Computed values

Q: What does DFT (PBE) give for a (110)-oriented Cu3Zn surface [No. 47] (thickness t = 4.2 Å) (remark: doubtful)?
A: The density of states within about 0.2 eV of the Fermi level is 0.406 states/eV per atom.

Q: What does DFT (PBE) give for a (101)-oriented Pb4SiGe surface [No. 123] (thickness t = 12.4 Å)?
A: The calculated band gap is 0.00 eV.

Task: estimate the SevenNet-l3i5 (machine-learned potential) result for a (010)-oriented WMoSi4 surface [No. 65] (thickness t = 3.9 Å).
Answer: surface energy 1.21 J/m2

Task: estimate the HSEsol result for a (001)-oriented film of InI (around 12 Å in thickness).
Answer: electron affinity 3.55 eV